DFT results

compound & space group & method & result \\
\hline
PdTl$_{2}$ & I4/mcm, #140 & r2SCAN & density 12.60 g/cc; signed distance to the hull of all other phases (positive above) 5 meV atom⁻¹; cohesion energy 2.91 eV atom⁻¹; Fermi-level density of states 0.41 per eV per atom \\
GdRuO$_{4}$ & C2/c, #15 & r²SCAN+rVV10 & density 7.34 g/cc; signed distance to the hull of all other phases (positive above) 50 meV atom⁻¹; cohesion energy 5.98 eV atom⁻¹ \\